First-principles data

| crystal | symmetry | system | method | remark | result |
|---|---|---|---|---|---|
| MnAu4 | I4/m | (121) surface, ending in MnAu4 over MnAu4 | DFT (r2SCAN) | - | tensile surface stress averaged over directions 2.6 N/m |
| huntite-type HoAl3(BO3)4 (11-23) surface | - | top layer 3 O, then B, from the bulk band edges | DFT (r2SCAN) | 4f levels left out | electron affinity 1.3 eV |
| ScAgZn10 | Pmmm, no. 47 | - | DFT (r2SCAN) | - | theoretical band gap 0.0 eV |
| alpha-quartz SiO2 | P3221 | Ge on Si's site next to S on O's site | DFT (r2SCAN) | - | transition level above valence band (+1/0) 0.58 eV; transition level above valence band (0/-1) 5.86 eV |
| K8At5Br3 | R-3m | O on Br's site, in the growth that favours it most | r²SCAN+rVV10 with HSE06 band edges | - | formation energy with Fermi level at valence band top (charge +1) 0.89 eV; formation energy with Fermi level at valence band top (charge 0) 1.70 eV; formation energy with Fermi level at valence band top (charge -1) 3.42 eV |
| Gd0.875Y0.125VO4 | I41/amd, no. 141 | disordered solid solution | DFT (r2SCAN) | - | mixing energy 0.3 meV/atom; interaction parameter 0.016 eV per shared site; density 5.33 g/cm³; volume above Vegard's law 0.0 % |
| SiC | P63mc | Pd migration by the interstitial mechanism, 4H, charge 0 | DFT (r2SCAN) | - | migration barrier (within the (0 0 1) plane) 0.80 eV; upper bound on the migration barrier (in all three dimensions) 1.81 eV |
| Ta2O5 | Cm | Ti on Ta's site, site 2a at 0.48 0 0.45, in the growth that favours it most | r²SCAN with HSE06 band edges | - | formation energy with Fermi level in mid gap 0.31 eV |
| zinc-blende GaAs | - | oxygen incorporated on the arsenic sublattice | hybrid DFT (HSE06) | the host may rearrange around O_As(-1) | metastable transition level above valence band (0/-1) 0.90 eV; metastable transition level below conduction band (0/-1) 0.44 eV |
| BaIn (010) surface | Cmcm, no. 63 | top layer Ba, then Ba and 2 In | DFT (r2SCAN) | - | tensile surface stress averaged over directions 0.6 N/m |
| Nb2VC2 (010) surface | C2/m, no. 12 | top layer Nb2VC2, then Nb2VC2 | DFT (r2SCAN) | - | surface energy 2.1 J/m2 |
| Al2(CN2)3 | R-3c, no. 167 | nitrogen on the aluminum site | hybrid DFT (HSE06) | - | transition level above valence band (+1/0) 0.45 eV; transition level below conduction band (+1/0) 3.72 eV |
| anti-Th3P4-type La4Sb3 (110) surface | - | top layer half a plane of Sb, then La | r²SCAN+rVV10 | - | mean surface energy 1.07 J/m²; mean tensile surface stress averaged over directions 0.3 N/m |
| Ga2TeSe2 | I41md, no. 109 | neutral vacant selenium site, Se-rich | r²SCAN+rVV10 | - | unrelaxed formation energy 3.40 eV; change of net moment 0.0 μB |
| baddeleyite-type HfO2 | - | niobium incorporated on the hafnium sublattice neighboring interstitial fluorine | hybrid DFT (HSE06) | Nb_Hf–F_i can rearrange into a lower defect | transition level above valence band (+1/0) 1.01 eV; transition level below conduction band (+1/0) 4.68 eV; transition level above valence band (0/-1) 3.95 eV; transition level below conduction band (0/-1) 1.74 eV; transition level above valence band (-1/-2) 4.66 eV; transition level below conduction band (-1/-2) 1.03 eV |
| Ni2P | P-62m | dilute Cu solute | DFT (r2SCAN) | it replaces P | heat of solution at saturation 0.29 eV; change of volume 0.2 Å³ per solute atom |